potassium dysprosium bismuth sulfide (K₄Dy₃BiS₈) (R3̄m) was studied in DFT (r2SCAN), where its average volume per atom equals 26.1 Å³/atom.
Within DFT (r2SCAN), lithium niobium oxide (Li₇Nb₈O₂₄) (P1) is found to have an average volume per atom of 10.9 Å³/atom.
A (0001) slab of SiF (P3̄m1) was studied in r2SCAN+rVV10, where its surface energy γ equals 0.09 J/m2.
Within r2SCAN+rVV10, Sr7Bi3O2 (I4/mmm) is found to have a total magnetic moment per atom of 0.00 μ_B/atom.
Hf3V (Cmcm) was studied in DFT (r2SCAN), where its total magnetic moment per atom equals 0.00 μ_B/atom.
Mg4InGa3Sb4Se4 (P3m1) was studied in r2SCAN+rVV10, where its bulk modulus B0 equals 50 GPa.
rhenium osmium boride (ReOsB₄) (Pmm2) was studied in DFT (r2SCAN), where its total magnetic moment per atom equals 0.00 μ_B/atom.
Within DFT (r2SCAN), PaC (P63/mmc) is found to have a volumetric mass density of 12.53 g cm⁻³, an E_hull (compound itself excluded from the hull) of 50 meV per atom, a cohesion energy of 7.52 eV/atom and a density of states at the Fermi energy of 0.71 per eV per atom.
HfZrO4 (P-4m2) was studied in r2SCAN+rVV10, where its elastic shear modulus equals 74 GPa and its Young's modulus equals 198 GPa.
Within DFT (r2SCAN), lutetium aluminum oxide (LuAlO₃) (P6₃/mmc) is found to have an elastic shear modulus of 99 GPa and a Young's modulus of 255 GPa.
A (121) slab of In₂CdGeAs₄ (I4̄) was studied in r2SCAN+rVV10, where its surface energy γ equals 0.73 J/m2.
Fe₆Si₂B (P6̄2m) was studied in DFT (r2SCAN), where its largest atom-resolved magnetic moment equals 2.45 μB, its μ_0M_s equals 1.61 T, its magnitude of the spin polarisation P at the Fermi energy equals 47 % and its energy of the lowest non-ferromagnetic order relative to the ferromagnetic state equals 61 meV per magnetic atom.
Within DFT (r2SCAN), Ta6SnGe (Pm-3) is found to have a total magnetic moment per atom of 0.00 μ_B/atom.
Mg4SiN4 (Cmcm) was studied in r2SCAN, without spin-orbit coupling, over all directions, where its electron effective mass equals 0.30 m₀.
The (31-2) surface of Zr8Re (C2/m) was studied in DFT (r2SCAN), where its work function Φ equals 3.89 eV.
Within DFT (r2SCAN), TaCuSi (P-62m) is found to have a heat of formation of -0.30 eV/atom.
Within anisotropic Eliashberg theory in r2SCAN, Ti₈CN₇ (Fm3̄m) is found to have a superconducting transition temperature from anisotropic Eliashberg theory in r2SCAN, including any correction for spin-orbit coupling of 7.8 K.
Within DFT (r2SCAN), Sn₄CuNi₄Ti₃Sc₂Sb (Imm2) is found to have an elastic shear modulus of 71 GPa and a Young's modulus of 179 GPa.
Within DFT (r2SCAN), Cd₂AsI (I4̄2d) is found to have a total magnetic moment per atom of 0.00 μ_B/atom.
Within DFT (r2SCAN), 3R-RhCuO₂ is found to have a volumetric mass density of 7.04 g cm⁻³, an E_hull (compound itself excluded from the hull) of -36 meV per atom and a cohesion energy of 4.56 eV/atom.
ordered W₀.₂₅Mo₀.₇₅Se₂ (P6̄m2) was studied in hybrid DFT (HSE06), where its theoretical minimum direct band gap equals 1.69 eV and its theoretical band gap in the presence of spin-orbit coupling equals 1.27 eV.
AlCuOTe (P4/nmm) was studied in DFT (r2SCAN), where its theoretical band-gap energy equals 0.00 eV.
Within DFT (r2SCAN), a (121) slab of Fe₃Pt intermetallic (Immm) is found to have a surface energy γ of 2.31 J/m2.
Within hybrid DFT (HSE06), K₄Sr₂₈Pb₁₁Bi₂₈ intermetallic (P23) is found to have a theoretical minimum direct band gap of 0.41 eV.